Calculated properties

ScFe2 (Fd-3m), Zr substituting for Sc, 1 in 8; SevenNet-0 (machine-learned potential); substitution energy -0.05 eV